compound  space group  functional  remark  total (electronic + ionic) dielectric constant  measured
InBaO6I  P312, trigonal  PBEsol  -  10.3  -
LaYO3  P21/m  r2SCAN  -  12.4  LaYO3 (Pnma): static permittivity = 29 (film, La2O3 and Y2O3 combined 1:1)
ScYSbAsO8  I-4m2, tetragonal  PBEsol  -  20.0  -
Rb2Cs2OIBr  I4mm, tetragonal  PBEsol  doubtful  8.8  -